First-principles data

alpha-gallium, lattice constants a < c < b by r²SCAN + Boltzmann transport with electron-phonon scattering (remark: this method missed its lab check on Hall coefficients for a constant mean free path; so anisotropic that a polycrystal's value can lie far from the mean; may not be converged) => ordinary R_H at 295 K (H ∥ a, low-field limit, negative if electron-like) -6.38 ×10⁻¹⁰ m³/C, ordinary Hall coefficient R_0 at 295 K in a weak field parallel to b (negative for electron-like carriers) -0.927 ×10⁻¹⁰ m³/C, 295 K low-field ordinary Hall coefficient (B along c, electrons negative, holes positive) -5.51 ×10⁻¹⁰ m³/C, orientation-averaged normal Hall coefficient at 295 K (low field, negative for n-type conduction) -4.27 ×10⁻¹⁰ m³/C, μ_Hall (295 K, e-ph scattering only, from direction-averaged quantities) 31 cm² V⁻¹ s⁻¹
scission of surface-bound CCHCCHCHCC into surface-bound CHCCHCHCC and a carbon adatom on Ru(10-11) by harmonic transition-state theory on RPBE//rev-vdW-DF2 => log10 k_fwd (s⁻¹) at 200 °C 3.7, log10 k_fwd (s⁻¹) at 300 °C 5.4, log10 k_fwd (s⁻¹) at 400 °C 6.6, log10 of the reverse rate coefficient in s⁻¹ per surface site at 300 °C, for unit coverages of the reacting species -0.3
amorphous InGaZnO4 of low density (5.24 g/cm³), O atom (bonded to 2 In and 2 Zn at 1.95 to 2.18 Å), defect-free, quenched sample 6 by HSE06 on r²SCAN geometries (remark: such values missed their lab check; a learned potential made the glass) => ¹⁷O quadrupolar coupling constant C_Q 3.00 MHz
amorphous Al2O3 film surface with an areal OH density of 7.2/nm², reaction O-H* + CoCp(CO)2 → O-Co(CO)2* + CpH (CoCp(CO)2 = dicarbonyl(cyclopentadienyl)cobalt), 1.11 nm² supercell, gas pressure 10 Pa by transition-state theory on HSE06-D3(BJ)//r²SCAN+rVV10 (remark: r2SCAN+rVV10 missed its lab check on sticking probabilities; includes a surface proton's move; one patch of a glass that a learned potential made; the slab has a lower form) => log10 of the site-normalised net rate (s⁻¹) at 150 °C, parallel reactions not considered -8.8, log10 of the site-normalised net rate (s⁻¹) at 250 °C, parallel reactions not considered -7.4, log10 of the site-normalised net rate (s⁻¹) at 350 °C, parallel reactions not considered -6.4, log10 of the site-normalised net rate (s⁻¹) at 450 °C, parallel reactions not considered -5.6